Simulation summary

α-cristobalite SiO2(101) slab with 4.9 single Si–OH groups per square nanometer of surface, reaction Ge-O-H* + Sn(NMe2)4 → Ge-O-Sn(NMe2)3* + HNMe2 (next cycle's ligand exchange; following O-H* + GeCl4 → O-GeCl3* + HCl and then O-GeCl3* + H2O → O-GeCl2(OH)* + HCl and then O-GeCl2(OH)* + H2O → O-GeCl(OH)2* + HCl and then O-GeCl(OH)2* + H2O → O-Ge(OH)3* + HCl; the grafted Ge is bonded to one O of the surface), 1.63 nm² cell
functional: r²SCAN+rVV10
highest occupied level of the slab (before the step, relative to vacuum): -8.07 eV
lowest unoccupied level of the slab (before the step, relative to vacuum): -1.61 eV
change in the cell's outward dipole (at the transition state, from the surface before the step): 0.61 e Å
Hirshfeld charge of the reacting O atom (at the transition state): -0.30 e

Si0.5Ge0.5(100)(2×1) with two H per dimer (one on each atom), etch step (*Ge)GeH3 + *Ge-H → *Ge + *Ge + GeH4(g) (GeH4 leaving, with a neighbour's H; once the site has reacted with 2 H2), 1.22 nm² cell
functional: r²SCAN+rVV10
remark: its k-points omit Γ, so the gap may be too wide; may include the relief of strain in an etched pit; one random arrangement of the alloy
highest occupied level of the slab (after the step, with any gaseous product gone, relative to vacuum): -5.17 eV
lowest unoccupied level of the slab (after the step, with any gaseous product gone, relative to vacuum): -4.51 eV